First-principles data

amorphous In-Zn-O with In:Zn = 1:5, Zn atom (bonded to 4 O; 3.12 Å from the defect) at an O vacancy (charge +2; the missing O was bonded to 1 In and 2 Zn; nearest metals In at 2.1 Å, Zn at 2.3 Å, Zn at 2.4 Å, Zn at 3.1 Å and Zn at 3.1 Å) by HSE06 on r²SCAN geometries (remark: such values missed their lab check; a learned potential made the glass) → quadrupole coupling C_Q of ⁶⁷Zn -10.4 MHz
amorphous mixed oxide of indium, gallium and zinc in the atomic proportions 1:3:6, Zn atom (bonded to 4 O; 3.63 Å from the defect) at an O vacancy holding one H (charge +1; as H on metal; the missing O was bonded to 4 Zn; nearest metals Zn at 2.0 Å, Zn at 2.0 Å, Zn at 2.9 Å, Zn at 2.9 Å and Zn at 3.3 Å) by r2SCAN meta-GGA (remark: such values missed their lab check; a learned potential made the glass) → quadrupole coupling C_Q of ⁶⁷Zn -24.4 MHz, field-gradient asymmetry η 0.72
amorphous Ga-Zn oxide (Ga:Zn = 1:5), Zn atom (with a share of the trapped electrons; neighbours O at 2.03, 2.05 and 2.05 Å; nearest metal Zn at 2.54 Å; 1.27 Å from the defect) at an O vacancy (charge 0; the missing O was bonded to 4 Zn; nearest metals Zn at 1.3 Å, Zn at 1.7 Å, Zn at 1.8 Å, Zn at 2.9 Å and Zn at 3.5 Å) by LAK on r²SCAN geometries (remark: such values missed their lab check; a learned potential made the glass) → quadrupole coupling C_Q of ⁶⁷Zn 16.4 MHz, field-gradient asymmetry η 0.53
amorphous In-Ga-Zn oxide (In:Ga:Zn = 3:2:1), Zn atom (bonded to 3 O and 1 H; to 4 O without the defect; 1.62 Å from the defect) at an O vacancy holding one H (charge +1; as H on metal; the missing O was bonded to 1 In, 1 Ga and 2 Zn; nearest metals Ga at 1.9 Å, Zn at 2.3 Å, In at 2.5 Å, Zn at 2.6 Å and Ga at 3.2 Å) by LAK on r²SCAN geometries (remark: such values missed their lab check; a learned potential made the glass; includes a lasting rearrangement of the glass; the sign means little, as η is near 1) → quadrupole coupling C_Q of ⁶⁷Zn 18.9 MHz
amorphous Ga-Zn oxide (Ga:Zn = 2:1), Zn atom (bonded to 4 O at 1.91 to 2.07 Å), defect-free, quenched sample 8 by r2SCAN meta-GGA (remark: such values missed their lab check; a learned potential made the glass) → quadrupole coupling C_Q of ⁶⁷Zn -14.6 MHz, field-gradient asymmetry η 0.44
amorphous In-Zn oxide (In:Zn = 1:3), Zn atom (bonded to 3 O; to 4 O without the defect; 2.26 Å from the defect) at an O vacancy holding one H (charge -1; as H on metal; the missing O was bonded to 1 In and 3 Zn; nearest metals Zn at 1.5 Å, Zn at 1.9 Å, In at 2.2 Å, Zn at 2.7 Å and Zn at 2.9 Å) by LAK on r²SCAN geometries (remark: such values missed their lab check; a learned potential made the glass; it may ionize in a larger cell; metals trap two of the electrons, and in HSE06 such forms are almost never as stable as charge +1) → quadrupole coupling C_Q of ⁶⁷Zn 46.0 MHz
amorphous mixed oxide of indium, gallium and zinc in the atomic proportions 2:1:2, Zn atom (bonded to 4 O; 2.91 Å from the defect) at an O vacancy with one H 2.2 Å away (charge -1; as H on metal; the missing O was bonded to 2 In and 1 Zn; the metals nearest to the vacant site are Zn at 1.7 Å, In at 2.0 Å, In at 2.4 Å, Zn at 2.9 Å and Ga at 3.5 Å) by r2SCAN meta-GGA (remark: such values missed their lab check; a learned potential made the glass; metals trap two of the electrons, and in HSE06 such forms are almost never as stable as charge +1; the sign means little, as η is near 1) → quadrupole coupling C_Q of ⁶⁷Zn -14.2 MHz, field-gradient asymmetry η 0.97
amorphous Ga-Zn oxide (Ga:Zn = 1:2), Zn atom (bonded to 4 O; 3.25 Å from the defect) at an O vacancy holding one H (charge +1; as H on metal; the missing O was bonded to 4 Zn; nearest metals Zn at 1.7 Å, Zn at 2.0 Å, Zn at 2.2 Å, Zn at 2.7 Å and Zn at 3.2 Å) by r2SCAN meta-GGA (remark: such values missed their lab check; a learned potential made the glass) → quadrupole coupling C_Q of ⁶⁷Zn 25.1 MHz, field-gradient asymmetry η 0.82
amorphous In-Zn oxide (In:Zn = 1:2), Zn atom (neighbours O at 1.99, 2.08, 2.11 and 2.20 Å; H at 1.62 Å; nearest metal Zn at 3.05 Å; 1.62 Å from the defect) at an O vacancy holding two H (charge 0; as two H on metals; the missing O was bonded to 1 In and 3 Zn; nearest metals Zn at 1.8 Å, In at 1.8 Å, Zn at 2.2 Å, Zn at 2.7 Å and In at 3.2 Å) by r2SCAN meta-GGA (remark: such values missed their lab check; a learned potential made the glass) → quadrupole coupling C_Q of ⁶⁷Zn -22.2 MHz, field-gradient asymmetry η 0.74
amorphous InGaZnO4, Zn atom (bonded to 5 O; 3.64 Å from the defect) at interstitial H (charge +1; as a hydroxyl; nearest metals Zn at 2.6 Å, In at 2.6 Å, Ga at 2.6 Å, In at 2.7 Å and Zn at 2.8 Å) by HSE06 on r²SCAN geometries (remark: such values missed their lab check; a learned potential made the glass; includes a lasting rearrangement of the glass) → quadrupole coupling C_Q of ⁶⁷Zn -24.1 MHz
amorphous mixed oxide of indium, gallium and zinc in the atomic proportions 5:1:6, Zn atom (neighbours O at 1.84, 1.87 and 1.93 Å; nearest metal Zn at 3.01 Å; 2.29 Å from the defect) at an O vacancy (charge +2; the missing O was bonded to 4 Zn; nearest metals Zn at 2.0 Å, Zn at 2.1 Å, Zn at 2.1 Å, Zn at 2.3 Å and Ga at 3.3 Å) by HSE06 on r²SCAN geometries (remark: such values missed their lab check; a learned potential made the glass) → quadrupole coupling C_Q of ⁶⁷Zn 55.2 MHz, field-gradient asymmetry η 0.61
amorphous mixed oxide of indium, gallium and zinc in the atomic proportions 1:1:4, Zn atom (bonded to 5 O; 2.56 Å from the defect) at an O vacancy with one H 2.1 Å away (charge -1; as H on metal; the missing O was bonded to 1 Ga and 2 Zn; the metals nearest to the vacant site are Ga at 1.5 Å, Zn at 1.6 Å, Zn at 1.9 Å, Ga at 3.3 Å and Zn at 3.4 Å) by HSE06 on r²SCAN geometries (remark: such values missed their lab check; a learned potential made the glass; it may ionize in a larger cell; metals trap two of the electrons, and in HSE06 such forms are almost never as stable as charge +1) → quadrupole coupling C_Q of ⁶⁷Zn 19.7 MHz
amorphous mixed oxide of indium, gallium and zinc in the atomic proportions 2:1:3, Zn atom (bonded to 5 O; to 4 O without the defect; 3.97 Å from the defect) at an O vacancy holding two H (charge 0; as two H on metals; the missing O was bonded to 4 In; nearest metals In at 2.2 Å, In at 2.3 Å, In at 2.4 Å, In at 2.8 Å and Zn at 3.0 Å) by HSE06 on r²SCAN geometries (remark: such values missed their lab check; a learned potential made the glass) → quadrupole coupling C_Q of ⁶⁷Zn -33.7 MHz
amorphous mixed oxide of indium, gallium and zinc in the atomic proportions 1:3:2, Zn atom (bonded to 4 O; 3.08 Å from the defect) at interstitial H (charge +1; as a hydroxyl; nearest metals Ga at 2.4 Å, Zn at 2.6 Å, Ga at 2.7 Å, Ga at 2.9 Å and Zn at 3.0 Å) by HSE06 on r²SCAN geometries (remark: such values missed their lab check; a learned potential made the glass; the sign means little, as η is near 1) → quadrupole coupling C_Q of ⁶⁷Zn -8.5 MHz
amorphous In-Zn-O with In:Zn = 1:1, Zn atom (bonded to 3 O; to 4 O without the defect; 1.70 Å from the defect) at an O vacancy (charge 0; the missing O was bonded to 2 In and 2 Zn; nearest metals Zn at 1.7 Å, In at 1.8 Å, In at 2.1 Å, Zn at 2.3 Å and Zn at 3.0 Å) by r2SCAN meta-GGA (remark: such values missed their lab check; a learned potential made the glass; the sign means little, as η is near 1) → quadrupole coupling C_Q of ⁶⁷Zn -18.0 MHz, field-gradient asymmetry η 0.93
amorphous Ga-Zn oxide (Ga:Zn = 1:1), Zn atom (bonded to 3 O; to 5 O without the defect; 2.79 Å from the defect) at an O vacancy holding two H (charge +2; as one H on metal and a hydroxyl; the missing O was bonded to 2 Ga and 1 Zn; nearest metals Ga at 1.8 Å, Zn at 2.2 Å, Ga at 2.9 Å, Zn at 3.1 Å and Ga at 3.2 Å) by HSE06 on r²SCAN geometries (remark: such values missed their lab check; a learned potential made the glass) → quadrupole coupling C_Q of ⁶⁷Zn 54.5 MHz
amorphous In-Zn-O with In:Zn = 2:1, Zn atom (bonded to 5 O; 3.32 Å from the defect) at interstitial H (charge -1; as a hydroxyl; nearest metals In at 2.2 Å, In at 2.5 Å, Zn at 2.5 Å, In at 2.9 Å and Zn at 3.2 Å) by LAK on r²SCAN geometries (remark: such values missed their lab check; a learned potential made the glass; it may ionize in a larger cell; metals trap two of the electrons, and in HSE06 such forms are almost never as stable as charge +1) → quadrupole coupling C_Q of ⁶⁷Zn -17.1 MHz
amorphous In-Ga-Zn oxide (In:Ga:Zn = 3:1:1), Zn atom (bonded to 4 O; to 3 O without the defect; 3.83 Å from the defect) at an O vacancy (charge +2; the missing O was bonded to 2 In and 2 Zn; nearest metals Zn at 2.1 Å, In at 2.2 Å, In at 2.4 Å, Zn at 3.1 Å and In at 3.8 Å) by r2SCAN meta-GGA (remark: such values missed their lab check; a learned potential made the glass) → quadrupole coupling C_Q of ⁶⁷Zn 34.6 MHz, field-gradient asymmetry η 0.41